According to vdW-DF3-opt1, Mg<sub>2</sub>Si<sub>2</sub>PSbAs<sub>2</sub> (C2, monoclinic) ((001) plane strained biaxially by +1.5%) has an atomic volume of 24.5 Å3/atom. At the r2SCAN-L level, In<sub>2</sub>GaBSbP<sub>3</sub> (Pmm2, orthorhombic) shows an electron effective mass m* of 0.10 mₑ. At the SCAN level, SrCu<sub>2</sub>Ge (R-3m, rhombohedral) shows an atomic volume of 20.0 Å3/atom. At the DFT-PBEsol level, RbKNa<sub>2</sub>SeS (Imm2, orthorhombic) (remark: doubtful) shows a hole eff. mass (directional harmonic avg.) of 1.280 mₑ. At the r2SCAN+D3(BJ) level, TaReS<sub>2</sub>Se<sub>2</sub> (P3m1, trigonal) shows a lowest zone-centre optic mode frequency (negative when imaginary) of 23.58 cm⁻¹. According to DSH, Mg<sub>2</sub>Cd<sub>2</sub>HgSeTe<sub>4</sub> (Cm, monoclinic) has a theoretical VBM–CBM gap of 2.00 eV. According to rev-vdW-DF2, P<sub>2</sub>Te<sub>2</sub>SeS (P-1, triclinic) has an isotropic aggregate V<sub>S</sub> of 1.656 km s⁻¹ and a Debye temperature Θ<sub>D</sub> from the average sound velocity of 182.0 K. According to rVV10, ZrSn<sub>2</sub>S<sub>2</sub>Se<sub>4</sub> (P3m1, trigonal) has a hole eff. mass (directional harmonic avg.) of 0.827 mₑ, a VRH shear modulus G of 18.77 GPa, a polycrystalline Young's modulus (Hill) of 47.81 GPa, a single-crystal elastic constant C11 of 104.5 GPa and a single-crystal elastic constant C12 of 28.17 GPa. At the r2SCAN+SOC level, V<sub>3</sub>Ta<sub>2</sub>NbC<sub>6</sub> (P4mm, tetragonal) shows a theoretical VBM–CBM gap of 0.00 eV. At the DFT (r2SCAN) level, K<sub>2</sub>HSCl (P2<sub>1</sub>/m, monoclinic) (using the K<sub>2</sub>HSBr cell parameters) shows an average nearest-neighbour interatomic distance of 2.332 Å and a mean bond length between the Cl site and its 9 nearest neighbours of 3.350 Å. According to DD-r2SCANH+SOC, BaMgAsBr (P4/nmm, tetragonal) ((110) plane strained biaxially by +2%, remaining dimensions unchanged) has a theoretical smallest direct gap of 2.453 eV. According to SevenNet-0 (machine-learned potential), Sr3In2O5Se (P4/mmm) (on the lattice of Ba3In2O5Se) (remark: without LO-TO splitting) has a highest Γ-point phonon frequency of 598 cm⁻¹.